{"compound": "hexagonal Ta2AlC", "space_group": "P6_3/mmc, no. 194", "system": "vacancy-mediated Ni diffusion, Al-site substitutional–vacancy pair, vacancy also on the Al site", "method": "r²SCAN", "m_Ni at the TS [μ_B]": 0, "defect relaxation volume in the saddle-point configuration [Å3]": -0.3, "d_min(Ni-Al) at the TS [Å]": 2.66, "d_min(Ni-Ta) at the TS [Å]": 2.75}